Computed values

MACE-MPA-0 (machine-learned potential) run on Ag1 In5 La1 in P4/mmm, neutral point defect Vac_In (11-fold site), vs. pure elements, 28 atoms/cell finished: ΔEf = 0.82 eV
PBEsol run on Pb1 Se2 Sn1 in P-1, neutral point defect Vac_Pb (site 1 of 2), 24 atoms/cell finished: mean radial shift ⟨Δr⟩ of the defect's first neighbours (negative if inward) = 0.041 angstrom, largest atomic shift in the host crystal = 0.120 angstrom
PBEsol run on Ni1 Ti2 in Fd-3m, point defect Nb_Ti (6-fold site), sublattice concentration 1/16 finished: electronic density of states near the Fermi level (within about 0.4 eV) = 1.455 states/eV per atom
HSE06 run on Cu1 Ge1 P3 Si1 in Cm, (010) face, 3.7 Å thick film (remark: doubtful: it includes the strain energy of another functional's geometry) finished: specific surface energy = 0.68 J/m^2
r2SCAN run on Ag2 Hg1 Sn1 Te4 in I-42m finished: lattice constant a = 6.517 angstrom, c = 12.85 angstrom
r2SCAN+D3(BJ) run on Hf2 S7 Se3 Zr3 in Cm finished: mh* (harmonic average over directions) = 0.339 m_0
PBEsol+DMFT run on lithium manganese orthosilicate in Pmn21, neutral point defect Vac_O (site 3 of 3), 32 atoms/cell finished: maximum long-time d-shell magnetic moment in the paramagnetic phase = 4.846 μB, instantaneous d-shell moment (maximum over sites) = 4.862 μB
PBEsol run on C1 Rh1 V2 in P63/mmc, neutral point defect Rh_V, 32 atoms/cell finished: electronic density of states near the Fermi level (within about 0.4 eV) = 0.720 states/eV per atom
LDA run on zinc-blende aluminum antimonide, point defect Pb_Al, sublattice concentration 1/27 (remark: doubtful: it includes the strain energy of another functional's geometry) finished: substitution energy = 1.30 eV
r2SCAN+SOC run on La5Pd5Zn2 in C2/m, neutral La vacancy (10-fold site), 36-atom cell finished: electronic density of states near the Fermi level (within about 0.4 eV) = 0.665 states/eV per atom
r2SCAN+D3(BJ) run on Mo2S2SeTe in P-6m2, neutral Se vacancy, 36-atom cell finished: mean radial shift ⟨Δr⟩ of the defect's first neighbours (negative if inward) = -0.011 angstrom, largest atomic shift in the host crystal = 0.067 angstrom
HISS run on Ag2 Nb3 in I4/mmm, (110) face, 7.1 Å thick film finished: work function = 4.45 eV
HSE06 run on Bi2 La1 Sb2 in Cmcm finished: calculated energy band gap = 0.00 eV
GW (G0W0@r2SCAN) run on Hg2 Se3 Sn4 Te3 in Pm finished: median of the energy distribution of optical transitions = 2.430 eV
HSE06 run on Mg1 Rh6 Si4 in P-6m2, neutral point defect Si_Rh (5-fold site), 33 atoms/cell finished: electronic density of states near the Fermi level (within about 0.4 eV) = 0.251 states/eV per atom
r2SCAN+D3(BJ) run on Bi1 Cu1 O2 in C2/m, (010) face, 3.6 Å thick film finished: EA = 2.86 eV
r2SCAN run on Ba1 O6 Pb1 Ta2 in Cmmm, point defect N_O (6-fold site), sublattice concentration 1/18 finished: lattice constant a = 5.759 angstrom, lattice parameter b = 5.762 angstrom, c = 8.181 angstrom, average distance from the dopant site to its 2 nearest neighbors = 1.976 angstrom, relative change in volume per atom = 0.120 %
PBEsol run on Cu11 Sb3 in Pm, neutral point defect Vac_Sb (site 2 of 3), 28 atoms/cell finished: electronic density of states near the Fermi level (within about 0.4 eV) = 0.309 states/eV per atom
r2SCAN+D3(BJ)-ATM run on Cd4 Mg1 S8 Zn3 in Cm, neutral point defect Vac_S (site 5 of 8), vs. pure elements, 32 atoms/cell finished: ΔEf = 3.60 eV
TASK run on AgCuO2 in P21/c, (001) surface, 12.0 Å film finished: work function = 5.17 eV
HSEsol run on Ag1 Se3 Sr1 Y1 in P21/m finished: calculated smallest valence-to-conduction band gap at the same k-point = 1.666 eV
r2SCAN run on Au1 La5 Sn2 in Pbam, (100) face, 12.1 Å thick film finished: specific surface energy = 0.83 J/m^2
r2SCAN run on B20 RuGe in P213, point defect Zr_Ru, sublattice concentration 1/16 finished: lattice constant a = 4.887 angstrom, average distance from the dopant site to its 13 nearest neighbors = 2.833 angstrom, relative change in volume per atom = 2.046 %
HSE06 run on Al2 Ga1 P1 Sb2 in P1, neutral point defect P_Sb (site 2 of 4), 24 atoms/cell finished: calculated largest Eg near the Fermi energy = 1.067 eV, calculated occupied-unoccupied gap = 1.067 eV
PBEsol+SOC run on H3 Li3 N2 in Pm, neutral point defect Vac_H (site 1 of 2), 32 atoms/cell finished: calculated largest Eg near the Fermi energy = 1.725 eV, calculated occupied-unoccupied gap = 0.000 eV
BLYP run on N8 Sc3 Ti5 in R-3m finished: electronic density of states near the Fermi level (within about 0.4 eV) = 0.372 states/eV per atom
r2SCAN+SOC run on C5 Hf2 Mo1 Ti2 in R-3m, neutral point defect B_i, vs. pure elements, 40 atoms/cell (remark: doubtful: it includes the strain energy of another functional's geometry) finished: ΔEf = 2.47 eV
HSE06 run on Sc6RhTe2 in P31m, neutral Sc-on-Te antisite, 27-atom cell finished: electronic density of states near the Fermi level (within about 0.4 eV) = 0.688 states/eV per atom
HISS run on F6 K1 Mn1 Rb2 in I4/m, neutral point defect Vac_F (6-fold site), 30 atoms/cell (remark: doubtful) finished: calculated largest Eg near the Fermi energy = 1.582 eV
HSE06 run on ThSi2-type yttrium disilicide in I41/amd, point defect Ta_Y, sublattice concentration 1/10 finished: electronic density of states near the Fermi level (within about 0.4 eV) = 0.350 states/eV per atom
SCAN+rVV10 run on Ca1 Rh1 Sn2 in Cmcm, (001) face, 7.5 Å thick film (remark: doubtful) finished: electronic density of states near the Fermi level (within about 0.2 eV) = 0.452 states/eV per atom
r2SCAN run on Ga3N2P in P3m1, (11-20) surface, 5.1 Å film finished: EA = 4.28 eV